Computed values

Within HSE06 hybrid DFT, LaIr2Ge (I41/amd) is found to have a ΔE_f of -0.92 eV/atom.